Computed values

[r2SCAN] La-Pt-Zn compound LaPt3Zn2 (space group P6/mmm, hexagonal) (remark: metallic, and in good metals electrons carry most of the heat): B/G ratio = 2.15, v_l = 4.36 km s⁻¹, speed of sound (transverse waves) = 2.34 km s⁻¹, Debye sound velocity v_D = 2.61 km s⁻¹, Debye temperature T_D = 297 K, minimum phonon thermal conductivity = 0.73 W/(m·K)
[r2SCAN] Y4FeGa12 (space group Im-3m) (remark: metallic, and in good metals electrons carry most of the heat): B/G ratio = 1.52, v_l = 4.83 km s⁻¹, speed of sound (transverse waves) = 2.86 km s⁻¹, Debye sound velocity v_D = 3.17 km s⁻¹, Debye temperature T_D = 357 K, minimum phonon thermal conductivity = 0.84 W/(m·K)
[r2SCAN] scandium hafnium silver nitride Sc2HfAgN (space group P4/mmm, tetragonal) (remark: metallic, and in good metals electrons carry most of the heat): B/G ratio = 1.58, v_l = 5.68 km s⁻¹, speed of sound (transverse waves) = 3.33 km s⁻¹, Debye sound velocity v_D = 3.69 km s⁻¹, Debye temperature T_D = 427 K, minimum phonon thermal conductivity = 1.0 W/(m·K)
[r2SCAN+rVV10] stannite Cu2CdSiTe4: B/G ratio = 2.39, v_l = 3.88 km s⁻¹, speed of sound (transverse waves) = 2.01 km s⁻¹, Debye sound velocity v_D = 2.25 km s⁻¹, Debye temperature T_D = 222 K, minimum phonon thermal conductivity = 0.48 W/(m·K)
[r2SCAN] Cu3Ag (space group C2/m) (remark: metallic, and in good metals electrons carry most of the heat): B/G ratio = 3.65, v_l = 4.46 km s⁻¹, speed of sound (transverse waves) = 2.00 km s⁻¹, Debye sound velocity v_D = 2.25 km s⁻¹, Debye temperature T_D = 286 K, minimum phonon thermal conductivity = 0.85 W/(m·K)
[r2SCAN] Y-Sc-Ir-Cu compound YScIrCu (space group F-43m, cubic) (remark: metallic, and in good metals electrons carry most of the heat): B/G ratio = 3.13, v_l = 4.39 km s⁻¹, speed of sound (transverse waves) = 2.08 km s⁻¹, Debye sound velocity v_D = 2.34 km s⁻¹, Debye temperature T_D = 263 K, minimum phonon thermal conductivity = 0.68 W/(m·K)
[r2SCAN+rVV10] C13H7Cl2FO2 (space group P21, monoclinic): B/G ratio = 2.48, v_l = 3.30 km s⁻¹, speed of sound (transverse waves) = 1.69 km s⁻¹, Debye sound velocity v_D = 1.90 km s⁻¹, Debye temperature T_D = 252 K, minimum phonon thermal conductivity = 0.74 W/(m·K)
[r2SCAN] ordered CuSb0.5As0.5 (space group Amm2, orthorhombic) (remark: metallic, and in good metals electrons carry most of the heat): B/G ratio = 3.50, v_l = 3.87 km s⁻¹, speed of sound (transverse waves) = 1.76 km s⁻¹, Debye sound velocity v_D = 1.99 km s⁻¹, Debye temperature T_D = 221 K, minimum phonon thermal conductivity = 0.57 W/(m·K)
[r2SCAN] KScHBP2O9 (space group P-1, triclinic): B/G ratio = 1.74, v_l = 6.06 km s⁻¹, speed of sound (transverse waves) = 3.45 km s⁻¹, Debye sound velocity v_D = 3.84 km s⁻¹, Debye temperature T_D = 499 K, minimum phonon thermal conductivity = 1.4 W/(m·K)
[r2SCAN] Mg-Pt-Ga compound MgPtGa3 (space group I4mm, tetragonal) (remark: metallic, and in good metals electrons carry most of the heat): B/G ratio = 3.23, v_l = 3.94 km s⁻¹, speed of sound (transverse waves) = 1.84 km s⁻¹, Debye sound velocity v_D = 2.07 km s⁻¹, Debye temperature T_D = 237 K, minimum phonon thermal conductivity = 0.63 W/(m·K)
[r2SCAN] lanthanum hafnium copper phosphide LaHf2CuP4 (space group Cmcm, orthorhombic) (remark: metallic, and in good metals electrons carry most of the heat): B/G ratio = 1.78, v_l = 5.16 km s⁻¹, speed of sound (transverse waves) = 2.92 km s⁻¹, Debye sound velocity v_D = 3.25 km s⁻¹, Debye temperature T_D = 359 K, minimum phonon thermal conductivity = 0.84 W/(m·K)
[r2SCAN] InAs3 (space group R-3m) (remark: metallic, and in good metals electrons carry most of the heat): B/G ratio = 2.33, v_l = 3.58 km s⁻¹, speed of sound (transverse waves) = 1.87 km s⁻¹, Debye sound velocity v_D = 2.09 km s⁻¹, Debye temperature T_D = 217 K, minimum phonon thermal conductivity = 0.50 W/(m·K)